| crystal | symmetry | system | theory | result |
|---|---|---|---|---|
| ZrTiO4 | I41/amd | +0.5% biaxial strain in the (100) plane | MACE-MPA-0+D3(BJ) (machine-learned potential) | E_strain 0.775 meV atom⁻¹; half-trace of the in-plane stress tensor (compression negative) 1.959 GPa |
| CoNiSb6 | C2/m | +2% biaxial strain in the (001) plane | GGA-PBEsol | E_strain 9.381 meV atom⁻¹; half-trace of the in-plane stress tensor (compression negative) 2.940 GPa |
| HfMo2N3 | C2/m | +1.6% biaxial strain in the (010) plane | PET-MAD-S 1.6 (machine-learned potential) | E_strain 9.348 meV atom⁻¹; half-trace of the in-plane stress tensor (compression negative) 8.743 GPa |
| Ga2AlN3 | Cm, #8 | (100)-plane biaxial strain: +4.5%, cell clamped out of plane | MACE-MPA-0 (machine-learned potential) | E_strain 53.16 meV atom⁻¹; half-trace of the in-plane stress tensor (compression negative) 15.43 GPa |
| Ga5PAs4 | I-4, #82 | (001) biaxial strain, ε = -0.75% | GGA-PBE | E_strain 0.931 meV atom⁻¹; half-trace of the in-plane stress tensor (compression negative) -0.856 GPa |
| InGaScAlO6 | R3, #146 | -1% axial strain in the [0001] direction | GGA-PBEsol | E_strain 0.771 meV atom⁻¹; uniaxial normal stress (compression negative) -2.293 GPa |
| PdAu | R-3m | +3.6% biaxial strain in the (10-10) plane, other dimensions held | EAM (force field) | E_strain 43.19 meV atom⁻¹; half-trace of the in-plane stress tensor (compression negative) 10.95 GPa |
| Fe2Pt2PdNi3 | Pmm2, #25 | -3% axial strain in the [001] direction | PET-OMat-S (machine-learned potential) | E_strain 4.870 meV atom⁻¹; uniaxial normal stress (compression negative) -3.863 GPa |